Simulation summary

BEEF-vdW on rescaled rev-vdW-DF2 geometries predicts that outward N diffusion at the Si-terminated h-MoSi2(10-11) surface (N coverage 9.8 nm⁻² (7 per cell), least strongly bound atom, lowest-energy site at depth 2.15–4.3 Å → lowest-energy subsurface site at depth ≤ 2.15 Å, others stay on the surface) (remark: not checked against measurements; the layer reconstructs the surface, and other reconstructions may be lower; a whole plane shifted sideways, so it may depend on the slab's size; not the effective barrier, as the route passes a lower minimum that would trap the atom) has a saddle-point energy relative to the initial site, ZPE not included of 0.22 eV.

ωB97M-V//r²SCAN+rVV10 gives the ligand transfer F* + Sn(acac)2 → acac* + SnF(acac), which hands acac to a top Al atom (originally bonded to 2 O and 2 F) on fluorine-passivated α-Al2O3(0001) with 10.2 fluorine atoms per nm² (simulation cell with a 1.37 nm² cross-section parallel to the surface) (remark: not checked against measurements; the starting site has a lower form) a pre-reaction adsorption energy, negative for a bound state of -0.54 eV, a ΔE (separated reactants → separated products) of -1.43 eV, a final-state energy before desorption, relative to the separated reactants of -2.50 eV and an energy change on desorption of the gaseous product of 1.07 eV.

PBEsol on HSE06 geometries gives Fe substituting for Al in wurtzite aluminum nitride (space group P63mc) (charge -1, spin 2, about Cs symmetry, nucleus: Fe with 4 N at 2.02 to 2.08 Å, part of the defect and with the most spin) (remark: not a gapped ground state in this method) a spin density integrated over the atom's Voronoi cell of 3.378 electrons.

r²SCAN on r²SCAN+rVV10 geometries gives a Cl atom (bonded to W; Cl-W 2.31 Å) of intact adsorbed WCl6 on bare Ir(111) slab (surface coverage 0.98 nm⁻²) (remark: at best metastable, as a reacted form is lower) a ground-state q_Bader(Cl) of -0.45 e, a Q_Bader of Cl (final state, incl. core-hole charge) of 0.05 e and an adsorbate's uptake of Bader electrons in response to core ionisation (overstates the charge transfer) of 0.74.

r²SCAN on HSE06 geometries predicts that a P–vacancy defect pair (P_Si–V_Si) in 3C-silicon carbide (space group F-43m) (3C polytype, charge 0, spin 3/2, about Cs symmetry, nucleus: P with 4 C at 1.75 to 1.84 Å, part of the defect, 4.91 Å from the atom with the most spin) (remark: the isotropic part lacks core polarization) has an isotropic component of the phosphorus-31 hyperfine tensor of -13.8 MHz and an axial hyperfine parameter b of phosphorus-31 (with A∥ = a + 2b) of -0.38 MHz.

RPBE + harmonic transition-state theory on rescaled r²SCAN geometries and vibrations gives migration of the C interstitial in niobium disilicide (space group P6222) (along the fastest axis, parallel to the (001) plane, CH4 and H2 partial pressures of 1 bar each, dilute-solution approximation, compound formation neglected) (remark: not checked against measurements) a base-10 logarithm of the permeability in atoms per meter per second at 100 °C of -35.9, a base-10 logarithm of the permeability in atoms per meter per second at 400 °C of -7.6 and a base-10 logarithm of the permeability in atoms per meter per second at 800 °C of 5.7.

r²SCAN ΔSCF predicts that a Zn atom (neighbours O at 1.87, 1.90 and 2.17 Å; H at 1.62 Å; nearest metal Zn at 2.95 Å; 1.62 Å from the defect) at an O vacancy holding one H (charge +1; as H on metal; the missing O was bonded to 1 Ga and 2 Zn; nearest metals Zn at 1.7 Å, Zn at 1.8 Å, Ga at 2.9 Å, Zn at 3.0 Å and Zn at 3.5 Å) in amorphous gallium zinc oxide with an atomic Ga:Zn ratio of 1:5 (remark: not checked against measurements; a learned potential made the glass; without the cell's charged background, about 0.2 eV higher per unit of positive charge) has a Zn 2p XPS binding energy shift vs. the mean over Zn atoms in the defect-free film of -0.06 eV.

r²SCAN+rVV10 predicts that tetragonal (P42/nmc) Hf0.5Zr0.5O2 with N on 3.12% of the anion sites and compensating vacancies on 1.56% of the O sites (clamped to the polar phase's (111) plane at +2% biaxial strain, in its own lowest orientation, one quasi-random Hf16Zr16O61N2 cell) (remark: this method missed its lab check; the tetragonal cell is distorted, and is tetragonal only on average; linear only in small fields) has an orientationally averaged static dielectric constant, clamped cell of 31.2, a strain-clamped static relative permittivity normal to the film, c axis at about 55° to the normal of 26.8, a minimum principal value of the static relative permittivity tensor at fixed strain of 20.2, an intermediate principal static κ at fixed strain of 32.5 and a largest principal static relative permittivity ε^S of 41.0.

r²SCAN ΔSCF gives an O atom (bonded to 1 W at 1.99 Å and 2 Hf at 2.09 to 2.14 Å; 2.2 Å from the defect's centre; 2.1 Å into the monoclinic HfO2(010) from the electrode's outer plane) at an O vacancy (1.8 Å into the monoclinic HfO2(010) from the electrode's outer plane) in a stack of W(110)/m-HfO2(010)/W(110) stack with 5.6 extra O atoms per nm² (remark: atoms' shifts narrowly missed their lab check; one small model of the interface; the oxide's binding energies are probably too high) an O 1s core-electron binding energy (CEBE) from the Fermi level, with one-line calibration to experiment of 530.35 eV.

CCSD(T)//ωB97X-D3(BJ) predicts that the gas-phase ion-pair formation e⁻ + Sb(OEt)3 → Sb(OEt)2⁻ + OEt⁺ (rearranged) + e⁻ (remark: not checked against measurements) has a thermochemical onset at 0 K of 8.43 eV.

PBEsol predicts that the band of the wag of NH2 bonded to Si (one mode per cell) at the reacting site before the step N-H* + HfCl4 → N-HfCl3* + HCl on Si3N4 (amorphous, surface NH2: 4.3 nm⁻², surface NH: 4.3 nm⁻²) (cell covering 1.2 square nanometres) (remark: not checked against measurements; one small patch, and a learned potential made the glass; rough, from few k-points) has an in-plane infrared intensity Ix + Iy per cell of 170 km/mol.

r²SCAN+rVV10 on rescaled r²SCAN geometries predicts that the V_Al–N complex in vanadium aluminum carbide (space group P63/mmc) (N coordination: 2 Al + 2 V, incl. E_f of the Al vacancy, μ_N from N2(g), μ_Al from elemental Al) (remark: not checked against measurements) has an energy of solution ΔE_sol (ZPE not included) of 1.98 eV and a heat of solution with the ZPE correction calculated in r2SCAN of 2.00 eV.

r²SCAN+rVV10 + harmonic transition-state theory on rescaled rev-vdW-DF2 geometries and vibrations gives F diffusion into the Al-terminated θ-CuAl2(001) surface (most weakly bound atom of a 9.6 atoms/nm² F adlayer (7 per cell), the rest remaining adsorbed, from its most stable subsurface site within 2.15 Å of the surface to its most stable site at a depth of 2.15–5 Å) (remark: not checked against measurements; the layer reconstructs the surface, and other reconstructions may be lower; a whole plane shifted sideways, so it may depend on the slab's size; metastable, as a structure with a displaced host atom lies lower; a lower minimum on the outer side makes the barrier from there higher; the saddle leads to a state with a displaced host atom) a log10 k (k in s⁻¹) at 200 °C of 4.9, a log10 k (k in s⁻¹) at 300 °C of 6.3 and a log10 k (k in s⁻¹) at 400 °C of 7.3.

RPBE//rev-vdW-DF2 gives the reaction Ru(Me-amd)2(CO)2* → Ru(CH3NC(CH3)NCH2)(Me-amd)(CO)2* + H* on Ru(0001) precovered with 1.9 Me-amd per nm² (1.59 nm² cell, Me-amd: N,N'-dimethylacetamidinate) a TS energy vs. gas-phase reactant of 2.27 eV.

LAK on r²SCAN geometries gives an O atom (bonded to 4 In; 2.99 Å from the defect) at an O vacancy holding two H (charge +2; as one H on metal and a hydroxyl; the missing O was bonded to 3 In and 1 Zn; nearest metals In at 2.1 Å, In at 2.1 Å, In at 2.6 Å, Zn at 2.9 Å and In at 3.2 Å) in amorphous indium zinc oxide with an atomic In:Zn ratio of 2:1 (remark: such values missed their lab check; a learned potential made the glass) a NQCC C_Q for ¹⁷O of 1.47 MHz.

LAK on r²SCAN geometries predicts that an O atom (bonded to 3 In and 1 Zn at 2.05 to 2.25 Å) in amorphous In-Ga-Zn-O (In:Ga:Zn = 4:1:1) (defect-free, melt-quenched sample 6) (remark: such values missed their lab check; a learned potential made the glass) has a NQCC C_Q for ¹⁷O of 2.88 MHz.

transition-state theory on r²SCAN+rVV10 predicts that one Co atom adsorbed on two Ta monolayers grown pseudomorphically on Mo(110) (remark: not checked against measurements; functionals disagree on its spin; the added element's arrangement is assumed) has a rate constant k_hop(25 °C) per path, easiest direction of 260000 s⁻¹, a rate constant k_hop(100 °C) per path, easiest direction of 6.5e+06 s⁻¹, a rate constant k_hop(250 °C) per path, easiest direction of 2.5e+08 s⁻¹ and a rate constant k_hop(400 °C) per path, easiest direction of 1.9e+09 s⁻¹.

PBEsol ΔSCF on HSE06 geometries predicts that an O atom (bonded to 3 Al at 1.82 to 1.85 Å; 1.5 Å from the defect's centre; 3.7 Å into the amorphous Al2O3 from the interface at the Ga face (0001) of Al0.25Ga0.75N) at an O vacancy (charge +2; 2.7 Å into the amorphous Al2O3 from the interface at the Ga face (0001) of Al0.25Ga0.75N) in a stack of Al2O3/Al0.25Ga0.75N(0001) stack (remark: atoms' shifts narrowly missed their lab check; one small model of the interface; the glass has partly ordered) has an O 1s binding energy shift with respect to the same atom without the defect of 2.54 eV, an initial-state part of the defect-induced O 1s BE shift (same atom, with vs. without the defect) of 2.50 eV and a screening part of the defect-induced O 1s core-level shift (same atom, with vs. without the defect) of 0.04 eV.

HSE06 gives Sb substituting for Hf in ordered Hf0.5Zr0.5O2 (space group Pc) (polar orthorhombic phase, Hf and Zr in alternate (001) planes, charge 0, spin 1/2, about C1 symmetry, nucleus: O with 2 Zr at 2.11 to 2.23 Å, 1 Hf at 2.19 Å and 1 Sb at 2.33 Å, 2.33 Å from the atom with the most spin) (remark: this charge is never the stable one) a ¹⁷O principal hyperfine coupling constant (smallest in magnitude) of -37.9 MHz, a principal component of A(¹⁷O) with the second-largest magnitude of -37.9 MHz, a largest-magnitude principal value of the ¹⁷O hyperfine tensor of -81.7 MHz and a core spin-polarisation contribution to A_iso(¹⁷O) of 11.6 MHz.

r²SCAN+rVV10 gives γ-InSe (R3m) with 3.12 % of the Se atoms substituted by N, i.e. 5.3×10²⁰ N per cm³ (bulk layered crystal, periodic array of neutral dopants, site beside 3 In (in its layer's upper half, along z), at the undoped r2SCAN+rVV10 lattice, site symmetry 3m) (remark: not checked against measurements; another form is close in energy, and other methods may prefer it) a mean radius R1 of the first coordination shell of N of 2.139 angstrom, a shift of N away from its nominal lattice site of 0.68 angstrom, a total magnetic moment per dopant of 0.95 Bohr magnetons, an average first-shell distance around the replaced atom in the undoped lattice of 2.645 angstrom, a mean linear strain ε_lin if the fixed-cell constraint were released of -0.375 % and a Δc/c upon cell relaxation of -0.420 %.

LAK on r²SCAN geometries predicts that an O atom (bonded to 4 In at 2.10 to 2.22 Å) in amorphous In2O3 (defect-free, quenched sample 5) (remark: such values missed their lab check; a learned potential made the glass) has a NQCC C_Q for ¹⁷O of -1.18 MHz.

r²SCAN gives the V_N–I complex in hafnium nitride (space group Fm-3m) (I coordination: 6 Hf + 12 N) a QTAIM atomic charge q(I) of -0.79 e and an iodine atomic volume V from Bader partitioning of 21.4 Å^3.

ωB97M-V/SMD//B3LYP-D4 with no outer waters gives the [Fe(NO3)2(H2O)3] species in an aqueous medium (pentagonal bipyramidal, quintet, ligand bound by 4 O; ligand, in any protonation state: nitrate) a min. WBO(Fe–O_L) of 0.11, a maximum Fe–O_ligand Wiberg bond order of 0.15, a smallest Wiberg bond order among the Fe–OH2 bonds of 0.16 and a largest Wiberg index between iron and any aqua ligand of 0.17.

HSE06 predicts that a Hf–Y defect pair (Hf_La–Y_La) in A-type lanthanum oxide (charge 0, spin 1/2, about C1 symmetry, nucleus: La with 7 O at 2.37 to 3.11 Å, 3.62 Å from the atom with the most spin) (remark: the isotropic part lacks core polarization) has a ¹³⁹La A-tensor principal component (smallest in magnitude) of 43.9 MHz, a principal ¹³⁹La hyperfine coupling of second-largest magnitude of 44.6 MHz and a principal ¹³⁹La hyperfine coupling of largest magnitude of 67.2 MHz.